First-principles data

Within r²SCAN+rVV10, AlCoTi [I4mm] (-1% uniaxial strain along [001]) is found to have a DOS within ~0.2 eV of EF of 0.924 states/eV per atom, a Fermi velocity averaged over the Fermi surface of 2.195 10⁵ m/s, a Drude ħω_p (rms average over x, y and z) of 3.374 eV, a Drude plasma frequency for light polarized in the basal plane of 3.276 eV, a Drude plasma frequency for light polarized along c of 3.562 eV and a mean ρ0 × λ over crystal directions of 12.84 10⁻¹⁶ Ω m².

InGa2AsSb2 [P3m1] was studied in r²SCAN+SOC, where its DOS within ~0.2 eV of EF equals 0.040 states/eV per atom.

Within SCAN, Ti2NbZrN4 [Pmm2] (on the lattice of ZrNbW2N4) is found to have a DOS within ~0.2 eV of EF of 0.504 states/eV per atom.

AuPtRhZr [Pmmm] was studied in SCAN+rVV10, where its DOS within ~0.2 eV of EF equals 0.086 states/eV per atom.

Within DFT (PBEsol), anti-CdI2-type Ti2O [P-3m1] is found to have a DOS within ~0.2 eV of EF of 0.363 states/eV per atom, a Fermi velocity averaged over the Fermi surface of 3.699 10⁵ m/s, a Voigt–Reuss–Hill shear modulus of 112.0 GPa, a polycrystalline Young's modulus (Hill) of 282.5 GPa, an elastic modulus C11 of 354.5 GPa and an elastic modulus C12 of 92.82 GPa.

Zr2YN3 [I4/mmm] (-1% biaxial strain in the (001) plane) was studied in WC, where its DOS within ~0.2 eV of EF equals 0.259 states/eV per atom, its strain energy per atom equals 4.402 meV atom⁻¹ and its average in-plane stress (σxx + σyy)/2 (tensile > 0) equals -5.897 GPa.

SnPd5Se2 [I4/mmm] (+3% biaxial strain in the (001) plane, other dimensions held) was studied in optB88-vdW, where its DOS within ~0.2 eV of EF equals 0.528 states/eV per atom.

Al2CuTi3 [Pm] was studied in DFT (PBEsol), where its DOS within ~0.2 eV of EF equals 0.709 states/eV per atom, its Voigt–Reuss–Hill shear modulus equals 50.21 GPa, its polycrystalline Young's modulus (Hill) equals 132.1 GPa, its Drude ħω_p (rms average over x, y and z) equals 2.587 eV, its mean ρ0 × λ over crystal directions equals 21.80 10⁻¹⁶ Ω m² and its VRH Poisson's ratio equals 0.315.